Simulation summary

Calculations on the etch step (*O)2Si(OH)2 + SF4(g) → (*O)2SiF(OH) + SF3(OH)(g) (SF4 replacing OH) on hydroxylated α-quartz SiO2(0001) with 9.7 geminal silanols per nm² (1.44 nm² cell) with r2SCAN+rVV10 (remark: this method missed its lab check on barriers) yield an activation energy E_a, referenced to the adsorbed state of 0.91 eV, a relative energy of the transition state, with the separated reactants as zero of 0.59 eV, an energy barrier of the back reaction from the adsorbed products of 0.85 eV and an effective barrier including desorption, defined as the largest rise from any state to a later state of 0.91 eV. Calculations on the reaction Hf-N-H* + SiH2I2 → Hf-N-SiH2I* + HI (next cycle's ligand exchange; following N-H* + HfCl4 → N-HfCl3* + HCl and then N-HfCl3* + NH3 → N-HfCl2(NH2)* + HCl and then N-HfCl2(NH2)* + NH3 → N-HfCl(NH2)2* + HCl and then N-HfCl(NH2)2* + NH3 → N-Hf(NH2)3* + HCl; the grafted Hf is bonded to one N and two NH2 of the surface) on β-Si3N4(0001) bearing 6.0 NH2 groups and 6.0 NH groups per nm² (1.50 nm² cell) with rev-vdW-DF2//r2SCAN+rVV10 (remark: r2SCAN+rVV10 missed its lab check on barriers; a higher saddle may lie on the way) yield an E_a (relative to the adsorbed state) of 1.47 eV, a ΔE‡ measured from the infinitely separated reactants of -0.27 eV, a reverse barrier height with respect to the products in their adsorbed state of 1.88 eV and an energetic span of the reaction path, desorption included (largest rise from any state to a later one) of 1.80 eV. With r2SCAN+rVV10, we obtain for the reaction Si-H* + SiH2(NEt2)2 → Si-SiH2(NEt2)* + HNEt2 (ligand exchange on a hydrogen-ended surface) on Si(100)-2×1 with both atoms of every dimer capped by a single H (1.18 nm² cell) (remark: not checked against measurements; a higher saddle may lie on the way; a lower path may exist; crowded by its periodic images; the saddle covers only part of the step; the saddle may be that of another motion) an E_a (relative to the adsorbed state) of 0.96 eV, a ΔE‡ measured from the infinitely separated reactants of 0.36 eV and an energetic span of the reaction path, desorption included (largest rise from any state to a later one) of 0.96 eV. Calculations on the reaction Hacac → acac* + H* (by O-H scission; Hacac = acetylacetone (enol)) on amorphous HfO2 with 6.7 OH per nm² (1.19 nm² cell) with r2SCAN+rVV10 (remark: this method missed its lab check on barriers; one patch of a glass that a learned potential made) yield an activation energy E_a referenced to the adsorbed state of 0.25 eV and a transition-state level, with the zero of energy at the separated reactants of -1.16 eV. Calculations on the reaction SiH2* → SiH* + H* (decomposition of an adsorbed fragment; the group's H moves to a surface Si atom that is two bonds from its site) bridging the two atoms of one dimer (Si and Ge) on Si(001) 2×1 surface without co-adsorbates (2.36 nm² cell) with r2SCAN+rVV10 (remark: this method missed its lab check on barriers; the path was followed in a higher electronic state) yield a forward reaction barrier, E_a,fwd of 1.06 eV and a ΔE‡_rev of 1.04 eV.